Simulation summary

Within r2SCAN, orthorhombic Na₃WO₄F in Pnma, orthorhombic is found to have a rms displacement along one axis at 298 K (Na) of 0.125 Å, a rms displacement along one axis at 298 K (W) of 0.097 Å, a rms displacement along one axis at 298 K (O) of 0.147 Å and a rms displacement along one axis at 298 K (F) of 0.116 Å.

Within r2SCAN, triclinic BaSbF₇ in P1̄, triclinic is found to have a rms displacement along one axis at 298 K (Ba) of 0.114 Å, a rms displacement along one axis at 298 K (Sb) of 0.105 Å and a rms displacement along one axis at 298 K (F) of 0.148 Å.

triclinic Mg₂MnAsO₆ in P1, triclinic was studied in r2SCAN+U, where its rms displacement along one axis at 298 K (Mg) equals 0.070 Å, its rms displacement along one axis at 298 K (Mn) equals 0.060 Å, its rms displacement along one axis at 298 K (As) equals 0.053 Å and its rms displacement along one axis at 298 K (O) equals 0.069 Å.

Within r2SCAN+rVV10, trigonal Cs₄Au₆S₅ in P31m, trigonal is found to have a rms displacement along one axis at 298 K (Cs) of 0.181 Å, a rms displacement along one axis at 298 K (Au) of 0.163 Å and a rms displacement along one axis at 298 K (S) of 0.181 Å.

orthorhombic Ca₂CuAlO₅ in Ima2, orthorhombic was studied in r2SCAN, where its rms displacement along one axis at 298 K (Ca) equals 0.079 Å, its rms displacement along one axis at 298 K (Cu) equals 0.063 Å, its rms displacement along one axis at 298 K (Al) equals 0.065 Å and its rms displacement along one axis at 298 K (O) equals 0.084 Å.

orthorhombic Cs₇Au₅O₂ in Immm, orthorhombic was studied in r2SCAN, where its rms displacement along one axis at 298 K (Cs) equals 0.187 Å, its rms displacement along one axis at 298 K (Au) equals 0.213 Å and its rms displacement along one axis at 298 K (O) equals 0.148 Å.

Sr3In2As4 in C2/c was studied in r2SCAN+rVV10, where its rms displacement along one axis at 298 K (Sr) equals 0.120 Å, its rms displacement along one axis at 298 K (In) equals 0.101 Å and its rms displacement along one axis at 298 K (As) equals 0.104 Å.

tetragonal AgIn₅Te₈ in P4̄2m, tetragonal was studied in r2SCAN+rVV10, where its rms displacement along one axis at 298 K (Ag) equals 0.181 Å, its rms displacement along one axis at 298 K (In) equals 0.133 Å and its rms displacement along one axis at 298 K (Te) equals 0.131 Å.